Simulation summary

[DFT (r2SCAN)] chalcopyrite InAlAs₂, carriers: electrons, per-atom: 0.1 (remark: the doped crystal may be unstable): r2SCAN-calculated critical temperature for superconductivity at an electron doping level of 0.1 per atom = 6.1 K, Tc (anisotropic, r2SCAN, 0.1 e⁻/atom doping) = 6.5 K, electron-phonon coupling strength calculated with r2SCAN for 0.1 added electrons per atom = 0.84, Allen-Dynes logarithmic average frequency ωln for n-type doping of 0.1 carriers per atom, calculated with r2SCAN = 11.1 meV
[DFT (r2SCAN)] Na₂PdH₄ [I4/mmm], carriers: electrons, per-atom: 0.1: r2SCAN-calculated critical temperature for superconductivity at an electron doping level of 0.1 per atom = 42.3 K, Tc (anisotropic, r2SCAN, 0.1 e⁻/atom doping) = 43.6 K, electron-phonon coupling strength calculated with r2SCAN for 0.1 added electrons per atom = 1.13, Allen-Dynes logarithmic average frequency ωln for n-type doping of 0.1 carriers per atom, calculated with r2SCAN = 41.8 meV
[DFT (r2SCAN)] MgGa2SiAs4 [I-4], carriers: electrons, per-atom: 0.1 (remark: the doped crystal may be unstable): r2SCAN-calculated critical temperature for superconductivity at an electron doping level of 0.1 per atom = 4.3 K, Tc (anisotropic, r2SCAN, 0.1 e⁻/atom doping) = 4.4 K, electron-phonon coupling strength calculated with r2SCAN for 0.1 added electrons per atom = 0.69, Allen-Dynes logarithmic average frequency ωln for n-type doping of 0.1 carriers per atom, calculated with r2SCAN = 12.5 meV